{"compound": "(121)-oriented orthorhombic Mo3Si3W2 surface", "space_group": "#72", "method": "r2SCAN", "work function [eV]": 4.55}
{"compound": "Ag2ZnSiO4", "space_group": "Pc", "system": "bands: hse06, direction: fastest, kelvin: 300, field: 100, length: 50, deformation: 2.3", "method": "ensemble Monte Carlo (on r2SCAN's valleys corrected by HSE06, with an input set by hand)", "remark": "with an input chosen by hand", "Monte Carlo electron mobility along the field [cm2/V·s]": 100}
{"compound": "Sr2PdGa3", "space_group": "P-6m2", "method": "r2SCAN", "modulus of rigidity [GPa]": 24, "E-modulus [GPa]": 63}
{"compound": "rhombohedral InMg2Pd3", "space_group": "#166", "method": "r2SCAN", "volume [Å³ per atom]": 18.2}